Simulation summary

According to TASK, an O vacancy near where SiO2 meets the (11-20) face of 4H-SiC (3.1 Å into the amorphous SiO2 from interface 1, at a site bonded to 2 Si) (remark: one site in one model; shallow levels aren't counted) has a most stable charge state from the VBM to the CBM of 4H-SiC of 0.00 e.